DFT-PBE predicts that a (10-10)-oriented rhombohedral C2NbTi surface (R-3m) (5.4 Å thin film) has a calculated Eg of 0.0 eV.